Formula & Symmetry & System & experimental value & Method & Remark & Result \\
\hline
SnAl$_2$Ag$_9$ & P4/mmm & neutral Ag vacancy (VAg) (site 3 of 4), 24 atoms per supercell & - & r²SCAN & - & average outward displacement of the defect's nearest neighbors -0.061 angstrom; displacement d$_{max}$ of the most displaced host atom 0.105 angstrom \\
NiPt$_2$CoFe$_2$ & P4mm & - & - & HSE06 & - & total magnetic moment per atom 1.71 μB/atom \\
(010)-oriented HfSiC$_2$ surface & Pmc2$_1$ & 12.4 Å thin film & - & PBEsol & - & calculated minimum direct band gap 0.331 eV \\
GeBi$_4$STe$_6$ & P$\bar{3}$m1 & Se-on-Te substitution (SeTe) (site 3 of 3), 1 of 18 replaced & - & DD-RSH-CAM & - & calculated largest E$_g$ near the Fermi energy 0.621 eV; calculated electronic gap between occupied and empty levels 0.621 eV \\
(100)-oriented SnCo$_2$Zr$_2$ surface & Cmmm & 7.7 Å thin film & - & PBEsol & - & density of electronic states g(E) within roughly 0.2 eV on either side of the Fermi level 0.782 states/eV per atom \\
Hf3Ge3N8 & C2 & - & - & DD-RSH-CAM & - & calculated largest E$_g$ near the Fermi energy 3.311 eV; calculated electronic gap between occupied and empty levels 3.311 eV \\
(100)-oriented CuIr$_2$La$_2$ surface & Immm & 4.3 Å thin film & - & BEEF-vdW & doubtful: it includes the strain energy of another functional's geometry & surface energy 1.00 J m⁻² \\
NbTiCr$_2$N$_4$ & P1 & S-on-N substitution (SN) (site 5 of 8), 1 of 16 replaced & - & HSE06 & doubtful: it includes the strain energy of another functional's geometry & ΔE$_{sub}$ 3.26 eV \\
SnRuU & P31m & - & - & LDA (VWN) & - & density of electronic states g(E) within roughly 0.4 eV on either side of the Fermi level 1.962 states/eV per atom; spin polarization around the Fermi energy 58.66 %; maximum local spin moment 1.320 μB \\
AlRh$_2$Sc$_3$ & P4/mmm & - & - & r²SCAN & - & volume 17.5 Å^3/atom \\
(010)-oriented Sc$_6$Se$_2$S$_3$ surface & C2/m & 16.4 Å thin film & - & LDA & - & E$_{vac}$ − E$_F$ 3.61 eV \\
PtSnS$_3$Te & P3m1 & P-on-S substitution (PS) (site 2 of 3), 1 of 12 replaced & - & r2SCAN+rVV10 & - & unit cell dimension a 3.700 angstrom; unit cell dimension c 11.34 angstrom; doped-site bond distance d$_{avg}$, averaged over the 3 nearest neighbours 2.406 angstrom; lattice volume change on a per-atom basis -2.513 % \\
Ga$_3$BN$_2$As$_2$ & Cm & - & - & mBEEF & - & density of electronic states g(E) within roughly 0.4 eV on either side of the Fermi level 0.050 states/eV per atom \\
Al$_3$Cu$_4$ & R3 & - & - & HSE06 & - & bulk modulus K 116 GPa \\
Nb4VIr5 & P4/mmm & - & - & PBEsol & without LO-TO splitting & highest phonon wavenumber at q = 0 (without LO–TO splitting) 276 cm-1 \\
(100)-oriented Ga$_3$NAsSb surface & Imm2 & 5.6 Å thin film & - & PET-OMat-S (machine-learned potential) & - & surface energy 0.43 J m⁻² \\
Bi$_2$Ti$_4$O$_{11}$ (bismuth tetratitanate) & P$\bar{1}$ & P-on-O substitution (PO) (site 5 of 6), 1 of 22 replaced & undoped Bi2Ti4O11 (monoclinic, C2/c): optical gap 3.24 eV (powder, UV-Vis diffuse reflectance) & HSE06 & - & calculated largest E$_g$ near the Fermi energy 1.205 eV; calculated electronic gap between occupied and empty levels 1.205 eV; total spin moment per cell 1 μB; maximum local spin moment 0.279 μB \\
AgMgBa & Pnma & In-on-Mg substitution (InMg), 1 of 8 replaced & - & PBEsol & - & ΔE$_{sub}$ -0.54 eV \\
AuAsTe & Pca21 & sheet, 1 layer & - & optB88-vdW & - & electron affinity 4.13 eV \\
K2WO3S & C2/m & - & - & PBEsol & - & calculated largest E$_g$ near the Fermi energy 3.442 eV; calculated electronic gap between occupied and empty levels 3.442 eV \\
V$_2$Ta Laves phase & Fd$\bar{3}$m & Ca-on-Ta substitution (Ca$_{\mathrm{Ta}}$), 1 of 8 replaced & - & r²SCAN & - & ΔE$_{sub}$ 4.23 eV \\
(100)-oriented VCs$_3$O$_2$S$_2$ surface & Imm2 & 9.8 Å thin film & - & r²SCAN & - & electron affinity 2.45 eV \\
CaF2-type platinum dialuminide & - & Ir-on-Pt substitution (IrPt), 1 of 8 replaced & - & vdW-DF3-opt2 & - & density of electronic states g(E) within roughly 0.4 eV on either side of the Fermi level 0.404 states/eV per atom \\
AgCoHf$_4$ & P4/mmm & - & - & MACE-MPA-0 (machine-learned potential) & - & softest optical mode frequency at q = 0 (negative if unstable) 50.47 cm-1 \\